Computed values

SnSiO4 in Pmma (at 3 GPa) was studied in DFT-PBE (remark: doubtful), where its harmonic average of the effective mass of holes over crystal directions equals 1.560 mₑ.
Within DFT-PBEsol, ZrSiC2 in P3m1 is found to have a harmonic average of the effective mass of holes over crystal directions of 0.697 mₑ.
Within DFT-PBEsol, KScAg$_{4}$O$_{4}$ in #119 (at 20 gigapascals) (remark: doubtful) is found to have a harmonic average of the effective mass of holes over crystal directions of 0.373 mₑ.
Within GLLB-SC, MgPb$_{2}$S$_{2}$Se in #44 (+0.5% (100) biaxial strain) is found to have a harmonic average of the effective mass of holes over crystal directions of 0.368 mₑ.
Within revPBE, zinc-blende gallium(III) phosphide in #216 (+2% (110) biaxial strain) is found to have a harmonic average of the effective mass of holes over crystal directions of 0.215 mₑ. As measured, unstrained GaP (F-43m) has a hole mass of 0.6 m_e (weighted average).
Within GFN1-xTB (tight binding), Si$_{2}$CGe in #122 ((001) biaxial strain, ε$_{∥}$ = +2%, ε$_{⊥}$ = 0) (remark: doubtful) is found to have a harmonic average of the effective mass of holes over crystal directions of 0.609 mₑ.
ScNbO4 in P-4m2 was studied in DFT (LDA), where its harmonic average of the effective mass of holes over crystal directions equals 1.321 mₑ.
Within DFT-PBEsol, Ba$_{2}$ZrSnO$_{6}$ in #123 (remark: doubtful) is found to have a harmonic average of the effective mass of holes over crystal directions of 1.108 mₑ.
Within DFT-r2SCAN, ordered Ge$_{2.5}$Si$_{0.5}$N$_{4}$ in #166 (-2.4% uniaxial deformation along [1-100]) (remark: doubtful) is found to have a harmonic average of the effective mass of holes over crystal directions of 0.778 mₑ.
Within DFT-PBEsol, MgAl$_{4}$GeN$_{6}$ in #8 (remark: doubtful) is found to have a harmonic average of the effective mass of holes over crystal directions of 0.977 mₑ.
Tl2CO3 in P63/mcm was studied in DFT-PBEsol, where its harmonic average of the effective mass of holes over crystal directions equals 0.359 mₑ.
Within PW91, CsCl-type rubidium bromide in #221 (uniaxial [110] strain of +2.25%, laterally clamped) (remark: doubtful) is found to have a harmonic average of the effective mass of holes over crystal directions of 1.157 mₑ.
A 2D sheet of Sc$_{2}$SeTe$_{2}$ (-2.4% in-plane uniaxial strain perpendicular to the shortest lattice vector) was studied in DFT-PBEsol, where its harmonic average of the effective mass of holes over crystal directions equals 0.159 mₑ, its strain energy per atom equals 3.764 meV per atom and its uniaxial stress (tension positive) equals -1.764 N/m.
ordered Sn$_{0.75}$Si$_{0.25}$S$_{0.5}$Se$_{1.5}$ in #164 (in the Sn$_{3}$GeS$_{2}$Se$_{6}$ lattice) was studied in PBE+D3(BJ) (remark: doubtful: the gap is so narrow that the bands may be inverted), where its harmonic average of the effective mass of holes over crystal directions equals 0.742 mₑ.
51R-carborundum (+4.5% (0001) biaxial strain) was studied in DFT-PBE, where its harmonic average of the effective mass of holes over crystal directions equals 0.517 mₑ, its strain energy per atom equals 68.88 meV per atom and its avg. in-plane stress (+ = tension) equals 21.38 GPa. When unstrained SiC (4H, P63mc) is measured, the hole mass is 1 m_e (density-of-states).
ordered Sr$_{0.5}$Ca$_{0.5}$TiO$_{3}$ in #123 (in the SrCaHf$_{2}$O$_{6}$ lattice) was studied in DFT-r2SCAN (remark: doubtful), where its harmonic average of the effective mass of holes over crystal directions equals 1.319 mₑ.
Within r2SCAN+rVV10, SrPbTi$_{2}$O$_{6}$ in #123 (-3% (001) biaxial strain) is found to have a harmonic average of the effective mass of holes over crystal directions of 0.712 mₑ, a strain energy per atom of 30.05 meV per atom and an avg. in-plane stress (+ = tension) of -13.94 GPa.
ordered Sc$_{0.5}$Al$_{0.5}$N in #123 was studied in DFT (LDA), where its harmonic average of the effective mass of holes over crystal directions equals 0.271 mₑ.
Within DFT-PBEsol, B$_{3}$N$_{2}$P in #8 (+2.4% uniaxial deformation along [010]) is found to have a harmonic average of the effective mass of holes over crystal directions of 0.553 mₑ, a strain energy per atom of 7.550 meV per atom and an axial stress under uniaxial loading (tensile positive) of 13.06 GPa.
Within PBE+U, titania in #152 (+0.5% uniaxial deformation along [11-20]) (remark: doubtful) is found to have a harmonic average of the effective mass of holes over crystal directions of 1.716 mₑ. As measured, unstrained TiO2 (anatase, I41/amd) has a hole mass of 0.8 m_e (298 K).
wurtzite aluminium antimonide was studied in DFT-PBE, where its harmonic average of the effective mass of holes over crystal directions equals 0.198 mₑ, its VRH shear modulus G equals 28.48 GPa, its Hill-averaged Young's modulus equals 71.69 GPa, its elastic constant C$_{11}$ equals 91.44 GPa and its elastic constant C$_{12}$ equals 32.82 GPa. Measurements on AlSb (F-43m) find a hole mass of 0.4 m_e (mean value), a shear modulus of 32.5 GPa (isotropic average) and a Young's modulus of 83 GPa (polycrystal, 298 K).
CaCdC2O6 in R-3 (+0.5% biaxial strain in the (10-10) plane) was studied in DFT-PBEsol (remark: doubtful), where its harmonic average of the effective mass of holes over crystal directions equals 1.944 mₑ.
Within mBJ, HfWO$_{5}$ in #6 (under +1.2% shear between [010] and [001]) (remark: doubtful) is found to have a harmonic average of the effective mass of holes over crystal directions of 3.394 mₑ.
Within DFT-r2SCAN, ordered Sn$_{0.75}$Si$_{0.25}$O$_{2}$ in #5 (in the SiGe$_{3}$O$_{8}$ lattice) is found to have a harmonic average of the effective mass of holes over crystal directions of 2.748 mₑ.
Within DFT-PBEsol, HfTi3O8 in C2/m is found to have a harmonic average of the effective mass of holes over crystal directions of 2.604 mₑ.
Within DFT-PBEsol, GeSn$_{2}$N$_{4}$ in #11 (+3% uniaxial deformation along [001]) (remark: doubtful) is found to have a harmonic average of the effective mass of holes over crystal directions of 3.718 mₑ.
Sr$_{2}$OCl$_{2}$ in #65 was studied in DFT-r2SCAN (remark: doubtful), where its harmonic average of the effective mass of holes over crystal directions equals 2.257 mₑ.
Within DFT-r2SCAN, BVO4 in I-4 (at 4 GPa) (remark: doubtful) is found to have a harmonic average of the effective mass of holes over crystal directions of 2.863 mₑ.
Within DFT-r2SCAN, CaGeMoO$_{6}$ in #149 (remark: doubtful) is found to have a harmonic average of the effective mass of holes over crystal directions of 2.519 mₑ.
lead metaantimonate in #146 was studied in DFT-PBEsol, where its harmonic average of the effective mass of holes over crystal directions equals 3.271 mₑ, its VRH shear modulus G equals 26.69 GPa, its Hill-averaged Young's modulus equals 69.05 GPa, its elastic constant C$_{11}$ equals 86.34 GPa and its elastic constant C$_{12}$ equals 48.65 GPa.
cuprite (dicopper oxide) (+2.4% (001) biaxial strain) was studied in MS2, where its harmonic average of the effective mass of holes over crystal directions equals 0.443 mₑ, its strain energy per atom equals 2.726 meV per atom and its avg. in-plane stress (+ = tension) equals 0.397 GPa. When unstrained Cu2O (Pn-3m) is measured, the hole mass is 0.7 m_e.
Within PBE+D3(BJ), ScSb$_{3}$SeTe$_{5}$ in #6 is found to have a harmonic average of the effective mass of holes over crystal directions of 0.124 mₑ.